Compound; Space group; System; Theory; Remark; Surface energy [J/m2]
CrCs8FN9O5 (10-2); P1, No. 1; NSP calculation; r2SCAN+rVV10; perhaps lowered by a distortion; 0.27
KTcO(AsO4); Pna21; (211) surface; r2SCAN; perhaps lowered by a distortion; 0.76